DFT results

- MgHg4Te5 (space group Cm), In substituting for Hg (site 3 of 4), 1 in 12: r2SCAN unit cell dimension a 8.129 Å, cell length b 4.687 Å, c-axis lattice parameter 18.84 Å, ⟨dNN⟩ (dopant site, 4-fold coordination) 2.848 Å, volume change per atom 0.949 %
- Ti3Te4 (space group C2/m): MVS average DOS within approximately ±0.2 eV of the Fermi level 0.891 states/eV per atom
- tetragonal Al2S2Te (space group I4_1md): PBEsol Debye temperature from elastic constants 279.1 K
- hexagonal BaCuBi (space group P-6m2): r2SCAN formation energy per atom -0.66 eV atom⁻¹
- tetragonal CrPt12Pd3 (space group P4/mmm), iron-for-platinum substitution (site 2 of 5), 4.17% Fe doping: PBEsol spin polarisation in the vicinity of the Fermi level 10.28 %, net μ_spin per cell 9.241 μ_B, highest spin moment of any atom 3.318 μ_B
- chalcopyrite AgInSe2 (space group I-42d), iridium-for-silver substitution, 1 in every 8 substituted: SCAN+rVV10 (remark: doubtful: the moment doesn't fit the electron count, so bands are partly filled on this k-mesh) net μ_spin per cell 1.109 μ_B, highest spin moment of any atom 0.643 μ_B
- Mn2Fe2Co3 (space group I4/mmm), (101) surface, 8.2 Å film: PBEsol (remark: doubtful) average DOS within approximately ±0.2 eV of the Fermi level 1.268 states/eV per atom, spin polarisation in the vicinity of the Fermi level -28.59 %, highest spin moment of any atom 3.441 μ_B
- monoclinic In8PAs3Sb4 (space group Pm), neutral arsenic on the antimony site (site 4 of 4), 32-atom supercell: HSE06 theoretical highest occupied to lowest unoccupied eigenvalue gap 0.000 eV
- hexagonal VSn2 (space group P6_222), (0001) face, d_slab = 7.3 Å: r2SCAN (remark: doubtful) electron work function 4.27 eV
- trigonal NiRe2O8 (space group P-3m1), neutral vacant rhenium site, 33-atom supercell: r2SCAN+rVV10 average outward relaxation of the first-neighbor shell around the defect -0.812 Å, maximum change in position of a host atom 2.283 Å
- tetragonal YSi2, platinum-for-silicon substitution, 1 in every 20 substituted: r2SCAN average DOS within approximately ±0.4 eV of the Fermi level 0.395 states/eV per atom
- TaPt (space group P4/mmm), (110) surface, 17.8 Å film: r2SCAN γ_surf 2.76 J/m2